Calculated properties

Compound & Space group & System & Functional & Result & lab value \\
\hline
C$_2$N$_2$OZr$_6$ & C2/m, #12 & - & r2SCAN & ΔH$_f$ -1.65 eV per atom & - \\
In$_4$MoSe$_{10}$Ta$_4$ & Amm2, #38 & - & r2SCAN+rVV10, harmonic & minimum r2SCAN phonon frequency at cell-doubling zone-boundary points (negative if imaginary) -13 1/cm; highest optical phonon frequency at the Gamma point calculated with r2SCAN without LO/TO splitting 306 1/cm; lowest Γ-point optical phonon frequency (r2SCAN, negative if imaginary) 14 1/cm; highest lattice vibrational frequency from the r2SCAN meta-GGA 306 1/cm; ω of the most imaginary phonon mode (vdW-corrected r2SCAN, negative, 0 if absent) -13 1/cm & - \\
Al$_2$Au$_3$CuGa$_2$Te$_8$ & P2, #3 & - & perturbation theory (r2SCAN) & optical dielectric constant (AMSET input) 9.5 & - \\
PbSb2O6-type O$_6$Sb$_2$Sr & P-31m, #162 & wavelength: 193, thickness: 2000, diameter: 80, bias: 5, gap: HSE06, bands: semilocal & a photodiode's simulation (drift-diffusion, with HSE06's gap and AMSET on r2SCAN's bands) & photodiode 3 dB bandwidth 3.74 GHz; quantum efficiency under 193 nm illumination 100 %; efficiency-bandwidth product 3.74 GHz; saturation photocurrent density 262.6 A/cm² & - \\
NbS$_2$ & R-3m, #166 & - & r2SCAN & current spin polarization P (majority minus minority) 0.00 %; ω$_p$,min over all directions 1.52 eV; maximum plasma frequency over all directions 5.31 eV; bulk resistivity times mean free path, ρ$_{0λ}$ 13.6 10⁻¹⁶ Ω m²; resistivity × electron MFP, best axis 9.6 10⁻¹⁶ Ω m²; product of bulk resistivity and mean free path along the least favourable axis 83.5 10⁻¹⁶ Ω m² & - \\
Sc4SbTeBr4 & P2/m & - & r2SCAN & shear modulus μ 11 GPa; E-modulus 27 GPa & - \\
Au$_2$BaSnTe$_4$ & C222$_1$, #20 & - & r2SCAN & ε$_∞$ (r2SCAN) 9.66 & - \\
Ge$_3$In$_3$Li$_2$ & Imm2, #44 & (110)-oriented surface & PBEsol & surface formation energy 0.67 J/m² & - \\
Li$_3$NbO$_4$ & I-42m, #121 & - & r2SCAN+U & magnetization M 0.00 Bohr magnetons per atom & - \\
O$_4$RhV & Pnc2, #30 & gap: HSE06, wavelength: 365, period: 100, width: 30, height: 150 & Meep, on r2SCAN with the gap of HSE06 & extinction ratio of the wire-grid polariser at a wavelength of 365 nm 22.7 dB; WGP transmittance at 365 nm 67 % & - \\
BaF$_4$Mg & Cmc2$_1$, #36 & - & r2SCAN & incompressibility 61 GPa & bulk modulus 60.65 GPa (orthorhombic, 293 K, adiabatic, Hill average of single-crystal constants, ultrasonic pulse) \\
BeLa$_2$O$_6$Si & Fm-3m, #225 & - & an optimally tuned hybrid (PBE-based, with a spin-orbit correction) & computed difference between the minimum direct gap and the fundamental gap with the optimally tuned hybrid functional 0.00 eV & - \\
Cd$_2$O$_8$Sn$_3$ & C2/m, #12 & - & r2SCAN & ΔH$_f$ -1.66 eV per atom & - \\
P$_3$SiW & R3m, #160 & - & rev-vdW-DF2 & computed bandgap 0.58 eV & - \\
LaN$_4$NbZn$_2$ & I-42m, #121 & - & HSE06 & computed bandgap 2.49 eV & - \\
GaHoPd & Pnma, #62 & (210)-oriented surface & r2SCAN & surface formation energy 1.27 J/m² & - \\
Mn3Ni5 & Cmmm & - & r2SCAN & shear modulus μ 95 GPa; E-modulus 241 GPa & - \\
BiMgS$_4$Si & P4/nnc, #126 & - & r2SCAN & static ε$_r$ 14.3 & - \\
CuWMoO7 & P-1 & - & HSE06 & computed bandgap 2.76 eV & - \\
BaSrCeO4 & Pmc21 & - & r2SCAN & mass density 5.82 g cm⁻³; formation energy with respect to competing phases 17 meV per atom; cohesive energy of the solid 6.02 eV per atom & - \\
CO$_2$S$_{12}$ & P-1, #2 & - & HSE06+D3 & volume 23.4 A^3/atom & - \\
LaAgSe2 & P-421m & - & phonons at Γ and the response to a field (r2SCAN+rVV10) & zero-frequency dielectric constant ε(0) given to AMSET 15.7; effective polar optical phonon energy 24 meV & - \\
OS$_3$Zr$_2$ & P2$_1$/m, #11 & - & r2SCAN+rVV10 & incompressibility 61 GPa & - \\
PaPtSe & P4/nmm, #129 & - & LDA & volume 20.5 A^3/atom & - \\